{"formula": "monoclinic Na2ZnGeS3Te", "sg": "Cm", "xc": "DFT (r2SCAN)", "average distance from the Na site to its 5 nearest neighbors [Å]": 2.958}